{"compound": "atomic N on the bare (001) surface of monoclinic HfO2", "system": "adsorbate surface density 0.95 × 10¹⁸ m⁻²", "method": "r²SCAN+rVV10", "remark": "the surface is metastable, as it has a lower form; a bond of the surface opens", "d_min(N_ads-Hf_surf) [angstrom]": 2.23, "d_min(N_ads-O_surf) [angstrom]": 1.37}